Computed values

PBEsol+DMFT predicts that Ni3Cu [C2/m] has a maximum dynamically screened moment of a d shell in the paramagnetic state of 0.323 μ_B and a maximum instantaneous local moment of a d shell of 1.024 μ_B.
DFT (PBEsol) gives Ge substituting for Ga in Ga2Al4AsSb5 [Pmm2] (1 in 8) (remark: doubtful) a ΔE_sub of 0.97 eV.
HSE06 hybrid DFT predicts that an Au substitutional on Cd in ordered Cd0.25Zn0.75S0.5Se0.5 [Cm] (1 out of 4) (remark: doubtful: it includes the strain energy of another functional's geometry) has a ΔE_sub of 2.76 eV.
DSH predicts that Li2CaMgCl6 [R3] has a calculated largest eigenvalue gap in the neighborhood of the Fermi level of 8.976 eV and a calculated electronic gap between occupied and empty levels of 8.976 eV.
r2SCAN+rVV10 gives Ra2PbTeO6(1 1 0) surface [Fm-3m] (6.2 Å thick layer) an electron affinity of 2.47 eV.
HSE06 hybrid DFT gives Rh5CoAl4 [P4/mmm] a calculated E_g of 0.00 eV.
DFT (PBEsol) gives the (110) surface of SnGe3 [Imm2] (11.9 Å film, hydrogen-capped) a valence band maximum below the vacuum level of 4.38 eV.
DFT (PBEsol) predicts that the (11-20) surface of MgYCuP2 [P3m1] (12.0 Å film) has a valence band maximum below the vacuum level of 3.84 eV.
DFT-LDA predicts that a neutral Cu monovacancy in KCuF3 [Pm-3m] (relative to the pure elements, supercell of 40 atoms) (remark: doubtful: it includes the strain energy of another functional's geometry) has an E_form of 2.17 eV.
HSE06 hybrid DFT gives ZnInNO(1 0 0) surface [Pca21] (5.9 Å thick layer) a calculated E_g (direct) of 1.749 eV.
r2SCAN+rVV10 gives NbPd6Cu [P4/mmm] an electronic DOS in a window of about ±0.4 eV centered on the Fermi energy of 0.699 states/eV per atom.
PET-OMat-S (machine-learned potential) gives ordered In0.75Ga0.25P0.75Sb0.25 [Amm2] a polycrystalline shear modulus in the Voigt-Reuss-Hill approximation of 30.14 GPa, an E_Hill of 76.13 GPa, a Voigt-Reuss-Hill Poisson ratio ν_VRH of 0.263, an empirically predicted hardness H_V of 4.551 GPa, a longitudinal wave velocity of the polycrystalline aggregate of 4.426 km/s and a polycrystalline transverse sound velocity of 2.509 km/s.
r2SCAN meta-GGA gives Cr substituting for Si in β-Si3N4 [P63/m] (1 in 12) a cell spin magnetic moment of 2.001 μ_B and a maximum spin magnetic moment on a single atom of 1.894 μ_B.
HSE06 hybrid DFT gives Sc2Zr2O7 [C2/m] a calculated E_g (direct) of 6.078 eV.
vdW-DF-C09 predicts that the (110) surface of Ti2CrCo [Fm-3m] (8.4 Å film) has an electronic DOS in a window of about ±0.2 eV centered on the Fermi energy of 1.044 states/eV per atom, a spin polarisation near the Fermi level of -23.35 % and a maximum spin magnetic moment on a single atom of 2.644 μ_B.
DFT (PBEsol) gives ZrNbSn [I4/mmm] (remark: without LO-TO splitting) a highest-frequency Γ mode without LO–TO splitting of 243 cm⁻¹.